Calculated properties

According to r2SCAN, CsCdI3 (Pnma) has a theoretical band gap of 1.11 eV.
At the r2SCAN level, antiperovskite La₃AlN (Pm3̄m) shows a theoretical band gap of 0.00 eV.
According to r2SCAN+rVV10, Cs₂ScAlS₄ (C2) has a theoretical band gap of 3.32 eV.
According to HSE06, ZrPtC (F4̄3m) has a theoretical band gap of 0.00 eV.